DFT results

- Ho3Au3Sb4 (I-43d, no. 220): r2SCAN highest phonon frequency 176 cm-1, mean phonon frequency 102 cm-1, Debye temperature of the mean phonon frequency 196 K, widest phonon gap 0 cm-1, zero point energy 19.0 meV/atom, isochoric specific heat at 298 K 0.155 J/(g K)
- Ca2Ga2O5 (Ima2, no. 46): r2SCAN highest phonon frequency 757 cm-1, highest longitudinal phonon frequency at gamma 757 cm-1, mean phonon frequency 337 cm-1, Debye temperature of the mean phonon frequency 646 K, widest phonon gap 0 cm-1, zero point energy 62.6 meV/atom
- Sr4SbAsO (I4mm, no. 107): r²SCAN+rVV10 highest phonon frequency 424 cm-1, highest longitudinal phonon frequency at gamma 369 cm-1, mean phonon frequency 141 cm-1, Debye temperature of the mean phonon frequency 271 K, widest phonon gap 22 cm-1, zero point energy 26.3 meV/atom
- rock-salt PbSe (Fm-3m): r²SCAN+rVV10 highest phonon frequency 156 cm-1, highest longitudinal phonon frequency at gamma 148 cm-1, mean phonon frequency 82 cm-1, Debye temperature of the mean phonon frequency 158 K, widest phonon gap 0 cm-1, zero point energy 15.3 meV/atom [experimental value: zone-centre LO phonon 133 cm⁻¹ (NaCl type, 300 K), Debye temperature 138 K (cubic, single crystal)]
- MgGaRhO4 (P4_122, no. 91): r2SCAN highest phonon frequency 688 cm-1, highest longitudinal phonon frequency at gamma 688 cm-1, mean phonon frequency 398 cm-1, Debye temperature of the mean phonon frequency 763 K, widest phonon gap 12 cm-1, zero point energy 74.0 meV/atom
- GeNb2O6 (R3m, no. 160): r2SCAN highest phonon frequency 962 cm-1, highest longitudinal phonon frequency at gamma 956 cm-1, mean phonon frequency 347 cm-1, Debye temperature of the mean phonon frequency 665 K, widest phonon gap 93 cm-1, zero point energy 64.5 meV/atom
- titanium nitride fluoride (Pmmn, no. 59): r²SCAN+rVV10 highest phonon frequency 837 cm-1, highest longitudinal phonon frequency at gamma 789 cm-1, mean phonon frequency 375 cm-1, Debye temperature of the mean phonon frequency 719 K, widest phonon gap 0 cm-1, zero point energy 69.7 meV/atom
- NdSeF (P4/nmm): r2SCAN highest phonon frequency 394 cm-1, highest longitudinal phonon frequency at gamma 393 cm-1, mean phonon frequency 173 cm-1, Debye temperature of the mean phonon frequency 332 K, widest phonon gap 0 cm-1, zero point energy 32.2 meV/atom
- barite-type barium beryllium fluoride: r2SCAN highest phonon frequency 950 cm-1, highest longitudinal phonon frequency at gamma 950 cm-1, mean phonon frequency 328 cm-1, Debye temperature of the mean phonon frequency 630 K, widest phonon gap 203 cm-1, zero point energy 61.1 meV/atom
- BAsO3 (P-1, no. 2): r²SCAN+rVV10 highest phonon frequency 1412 cm-1, highest longitudinal phonon frequency at gamma 1412 cm-1, mean phonon frequency 531 cm-1, Debye temperature of the mean phonon frequency 1019 K, widest phonon gap 213 cm-1, zero point energy 98.8 meV/atom
- Ba2Bi2O2S3 (C2/m): r²SCAN+rVV10 highest phonon frequency 592 cm-1, highest longitudinal phonon frequency at gamma 592 cm-1, mean phonon frequency 183 cm-1, Debye temperature of the mean phonon frequency 351 K, widest phonon gap 172 cm-1, zero point energy 34.0 meV/atom
- BaRu3O12 (R3c, no. 161): r2SCAN (remark: has imaginary modes; may be too low, without LO-TO splitting) highest phonon frequency 969 cm-1
- CaCN2 (R-3m): r2SCAN highest phonon frequency 2222 cm-1, highest longitudinal phonon frequency at gamma 2221 cm-1, mean phonon frequency 550 cm-1, Debye temperature of the mean phonon frequency 1054 K, widest phonon gap 716 cm-1, zero point energy 102.2 meV/atom
- La3MnWO6S3 (P6_3/m, no. 176): r2SCAN (remark: has imaginary modes; may be too low, without LO-TO splitting) highest phonon frequency 770 cm-1
- Tl3BS3 (P2_1/m, no. 11): r2SCAN highest phonon frequency 837 cm-1, highest longitudinal phonon frequency at gamma 837 cm-1, mean phonon frequency 193 cm-1, Debye temperature of the mean phonon frequency 370 K, widest phonon gap 366 cm-1, zero point energy 35.8 meV/atom
- FeAl(BO3)2 (R-3, no. 148): r²SCAN+U highest phonon frequency 1394 cm-1, highest longitudinal phonon frequency at gamma 1394 cm-1, mean phonon frequency 578 cm-1, Debye temperature of the mean phonon frequency 1109 K, widest phonon gap 282 cm-1, zero point energy 107.5 meV/atom
- La3CrWO6S3 (P6_3/m, no. 176): r2SCAN highest phonon frequency 770 cm-1, mean phonon frequency 295 cm-1, Debye temperature of the mean phonon frequency 566 K, widest phonon gap 113 cm-1, zero point energy 54.9 meV/atom, isochoric specific heat at 298 K 0.340 J/(g K)
- diyttrium trisulfate (R-3c, no. 167): r2SCAN highest phonon frequency 1273 cm-1, highest longitudinal phonon frequency at gamma 1273 cm-1, mean phonon frequency 496 cm-1, Debye temperature of the mean phonon frequency 952 K, widest phonon gap 414 cm-1, zero point energy 92.3 meV/atom
- LuSBr (Pmmn, no. 59): r²SCAN+rVV10 highest phonon frequency 350 cm-1, highest longitudinal phonon frequency at gamma 348 cm-1, mean phonon frequency 155 cm-1, Debye temperature of the mean phonon frequency 297 K, widest phonon gap 6 cm-1, zero point energy 28.8 meV/atom
- Pt3Bi2S2 (I2_13, no. 199): r2SCAN highest phonon frequency 352 cm-1
- Gd2TiO5 (P2_1/c, no. 14): r2SCAN highest phonon frequency 853 cm-1, highest longitudinal phonon frequency at gamma 841 cm-1, mean phonon frequency 335 cm-1, Debye temperature of the mean phonon frequency 642 K, widest phonon gap 115 cm-1, zero point energy 62.3 meV/atom
- LiBaBO3 (P2_1/c, no. 14): r2SCAN highest phonon frequency 1355 cm-1, highest longitudinal phonon frequency at gamma 1355 cm-1, mean phonon frequency 456 cm-1, Debye temperature of the mean phonon frequency 874 K, widest phonon gap 285 cm-1, zero point energy 84.7 meV/atom
- MgHg2 (I4/mmm, no. 139): r2SCAN highest phonon frequency 221 cm-1, mean phonon frequency 90 cm-1, Debye temperature of the mean phonon frequency 173 K, widest phonon gap 52 cm-1, zero point energy 16.7 meV/atom, isochoric specific heat at 298 K 0.172 J/(g K)
- chalcopyrite lithium aluminum ditelluride: r²SCAN+rVV10 highest phonon frequency 369 cm-1, highest longitudinal phonon frequency at gamma 359 cm-1, mean phonon frequency 195 cm-1, Debye temperature of the mean phonon frequency 374 K, widest phonon gap 132 cm-1, zero point energy 36.3 meV/atom